Calculated properties

| Compound | Space group | Case | Method | Result |
|---|---|---|---|---|
| tetragonal Cu₂BaO₂ | I4₁/amd, tetragonal | (110) biaxial strain, ε = +1.5% | DFT-LDA | energy relative to the unstrained cell 2.740 meV/atom; mean in-plane stress, positive in tension 1.866 GPa |
| triclinic C₆F₈O₄ | P-1, triclinic | uniaxial strain ε = -1.5% along [100] | rVV10 | energy relative to the unstrained cell 0.178 meV/atom; uniaxial stress, positive in tension -0.329 GPa |
| trigonal Ga₃In₃P₅As | P3m1, trigonal | uniaxial strain ε = -2% along [1-100] | DFT (r2SCAN) | energy relative to the unstrained cell 3.234 meV/atom; uniaxial stress, positive in tension -2.176 GPa |
| trigonal ZnHg₃S₂Te₂ | P3m1, trigonal | (0001) biaxial strain, ε = +1.2% | SevenNet-l3i5+D3(BJ) (machine-learned potential) | energy relative to the unstrained cell 1.687 meV/atom; mean in-plane stress, positive in tension 0.785 GPa |
| tetragonal PtS | P4₂/m, tetragonal | (100) biaxial strain, ε = +2% | PET-OMAD-S (machine-learned potential) | energy relative to the unstrained cell 8.420 meV/atom; mean in-plane stress, positive in tension 3.887 GPa |
| tetragonal Ga₂Hg₂Sr | P4/nmm, tetragonal | (110) biaxial strain, ε = +2% | DFT (PBEsol) | energy relative to the unstrained cell 5.508 meV/atom; mean in-plane stress, positive in tension 1.849 GPa |
| L10 FeNi | P4/mmm, tetragonal | +6.75% [001]/[110] shear strain | MACE-MPA-0 (machine-learned potential) | energy relative to the unstrained cell 18.75 meV/atom; shear stress 7.836 GPa |
| La4Al2O | I4/mmm | +2.4% shear strain between [110] and [001] | PET-OMat-S (machine-learned potential) | energy relative to the unstrained cell 0.595 meV/atom; shear stress 0.236 GPa |
| CrRh3 | Pm-3m | +2% biaxial strain in the (001) plane | MACE-MPA-0 (machine-learned potential) | energy relative to the unstrained cell 14.62 meV/atom; mean in-plane stress, positive in tension 8.007 GPa |
| orthorhombic In₂Au₅Cu | Pmm2, orthorhombic | (010) biaxial strain, ε = -1% | MACE-MPA-0 (machine-learned potential) | energy relative to the unstrained cell 0.682 meV/atom; mean in-plane stress, positive in tension -0.567 GPa |
| α-V₂Mg₂O₇ | P2₁/c, monoclinic | uniaxial strain ε = -3% along [010] | N12 | energy relative to the unstrained cell 4.784 meV/atom; uniaxial stress, positive in tension -4.157 GPa |
| rhombohedral NiCoW₂Nb₄ | R-3m, rhombohedral | (0001) biaxial strain, ε = +1% | MACE-MPA-0 (machine-learned potential) | energy relative to the unstrained cell 2.880 meV/atom; mean in-plane stress, positive in tension 2.885 GPa |